Simulation summary

Within r2SCAN+U+rVV10, (NH4)2FeF5·H2O in Pbcn is found to have a number of 2p electrons per oxygen atom in filled states of 5.1, a normalized first moment of the occupied O 2p projected density of states about the VBM of -3.14 eV, a number of 2p electrons per fluorine atom in filled states of 5.7 and a normalized first moment of the occupied F 2p projected density of states about the VBM of -2.01 eV. HfLi4S4 in #12 was studied in r²SCAN, where its number of 5d electrons per hafnium atom in filled states equals 2.6, its number of 3p electrons per sulfur atom in filled states equals 5.1 and its normalized first moment of the occupied S 3p projected density of states about the VBM equals -2.06 eV. NiPbLi2O4 in #74 was studied in r2SCAN+U, where its number of 6s electrons per lead atom in filled states equals 0.9, its normalized first moment of the occupied Pb 6s projected density of states about the VBM equals -7.59 eV, its number of 6p electrons per lead atom in filled states equals 0.9, its normalized first moment of the occupied Pb 6p projected density of states about the VBM equals -4.23 eV, its number of 3d electrons per nickel atom in filled states equals 8.2 and its normalized first moment of the occupied Ni 3d projected density of states about the VBM equals -2.70 eV. Within r²SCAN, ThCoSiC in P4/nmm is found to have a number of 6d electrons per thorium atom in filled states of 2.4, a number of 5f electrons per thorium atom in filled states of 0.6, a mean energy of the filled thorium 5f states measured from the Fermi level of -2.03 eV, a number of 3d electrons per cobalt atom in filled states of 8.0, a mean energy of the filled cobalt 3d states measured from the Fermi level of -1.98 eV and a number of 3p electrons per silicon atom in filled states of 2.7. Within r2SCAN+rVV10, KPmSe2 in R-3m is found to have a number of 3p electrons per potassium atom in filled states of 6.0, a normalized first moment of the occupied K 3p projected density of states about the VBM of -13.01 eV, a number of 5d electrons per promethium atom in filled states of 1.8, a number of 4p electrons per selenium atom in filled states of 4.9 and a normalized first moment of the occupied Se 4p projected density of states about the VBM of -1.41 eV. PtMg3Sr in #11 was studied in r²SCAN, where its number of 5d electrons per platinum atom in filled states equals 9.5 and its mean energy of the filled platinum 5d states measured from the Fermi level equals -3.13 eV. Within r2SCAN+rVV10, Sn3Br5Cl in #65 is found to have a number of 5s electrons per tin atom in filled states of 1.9, a normalized first moment of the occupied Sn 5s projected density of states about the VBM of -5.53 eV, a number of 5p electrons per tin atom in filled states of 1.4, a number of 4p electrons per bromine atom in filled states of 5.4, a normalized first moment of the occupied Br 4p projected density of states about the VBM of -2.86 eV and a number of 3p electrons per chlorine atom in filled states of 5.4. Within r²SCAN, Pt7YSb2P2 in #139 is found to have a number of 4d electrons per yttrium atom in filled states of 2.2, a mean energy of the filled yttrium 4d states measured from the Fermi level of -3.77 eV, a number of 5d electrons per platinum atom in filled states of 8.9, a mean energy of the filled platinum 5d states measured from the Fermi level of -3.76 eV, a number of 5s electrons per antimony atom in filled states of 1.8 and a mean energy of the filled antimony 5s states measured from the Fermi level of -9.30 eV. Ga2In2Ag7 in #12 was studied in r²SCAN, where its number of 4s electrons per gallium atom in filled states equals 1.4, its mean energy of the filled gallium 4s states measured from the Fermi level equals -5.95 eV, its number of 4p electrons per gallium atom in filled states equals 2.2 and its mean energy of the filled gallium 4p states measured from the Fermi level equals -3.48 eV. Ba2Cu2Zn15 in R-3m was studied in r²SCAN, where its number of 5p electrons per barium atom in filled states equals 6.0, its mean energy of the filled barium 5p states measured from the Fermi level equals -13.16 eV, its number of 3d electrons per copper atom in filled states equals 9.8, its mean energy of the filled copper 3d states measured from the Fermi level equals -2.94 eV, its number of 3d electrons per zinc atom in filled states equals 10 and its mean energy of the filled zinc 3d states measured from the Fermi level equals -7.55 eV. Within r2SCAN+rVV10, SmRbS2 in #166 is found to have a number of 4p electrons per rubidium atom in filled states of 6.0, a normalized first moment of the occupied Rb 4p projected density of states about the VBM of -10.00 eV, a number of 5d electrons per samarium atom in filled states of 1.8, a number of 3p electrons per sulfur atom in filled states of 4.9 and a normalized first moment of the occupied S 3p projected density of states about the VBM of -1.29 eV. Cu5ZnGa2 in P4/mmm was studied in r²SCAN, where its number of 4p electrons per gallium atom in filled states equals 3.1 and its mean energy of the filled gallium 4p states measured from the Fermi level equals -4.02 eV.